We ran transition-state theory on HSE06-D3(BJ)//r2SCAN+rVV10 with a ωB97M-V cluster correction on the etch step (*O)2Si(CH3)2 + HF(g) → (*O)2SiF(CH3) + CH4(g) (HF replacing CH3) on a-SiO2 with Si-CH3 species at an areal density of 4.1 nm⁻² (at the Si that starts bonded to O at 1.64, O at 1.65, C at 1.84 and C at 1.85 Å, whose 1.84 Å bond breaks, 1.45 nm² cell) (remark: r2SCAN+rVV10 missed its lab check on barriers; may include the release of crowding strain; one patch of a glass that a learned potential made; one site of one small amorphous model) and found that its common logarithm of the rate in s⁻¹ per empty site for crossing the barrier from the gas at 1 Torr and 25 °C is -23.7, its common logarithm of the rate in s⁻¹ per empty site for crossing the barrier from the gas at 1 Torr and 250 °C is -12.5, its common logarithm of the rate in s⁻¹ per empty site for crossing the barrier from the gas at 1 Torr and 600 °C is -6.5, its log10 of the rate constant in s⁻¹ for reaction from the adsorbed state at 25 °C is -19.9, its log10 of the rate constant in s⁻¹ for reaction from the adsorbed state at 250 °C is -6.4 and its log10 of the rate constant in s⁻¹ for reaction from the adsorbed state at 600 °C is 0.7.